With r2SCAN, we obtain for the point defect V_Ir^{0} in Ir3Co5 (C2/c, no. 15) (Ir-rich) a formation energy of 1.77 eV.